First-principles data

Ge dangling bond (backed by two Ge and one Si) with B in place of the Ge near the interface of SiO2 on relaxed Si0.25Ge0.75(001), at a depth of 0.5 Å in the Si0.25Ge0.75 from interface 2
functional: HSE
remark: one site in one model; this method missed its lab check
0/-1 CTL relative to the Si0.25Ge0.75 VBM: 0.49 eV